DFT results

According to r²SCAN+D3(BJ), a sheet of Sb₂S₂Te (parallel-stacked bilayer, S on top of S) has an ionization potential of 5.94 eV. At the HSE06+D3 level, a sheet of LuOBr (two layers, turned 180°, Br over O) shows an ionization potential of 7.98 eV.